First-principles data

Formula & Space group & System & Theory & Result \\
\hline
ScMnCl5 & C2/c & - & HISS & magnetic moment 0.7 μB/atom \\
MnBAsO & No. 26 & at 12 GPa & PBEsol+DMFT & computed band gap 0.0 eV \\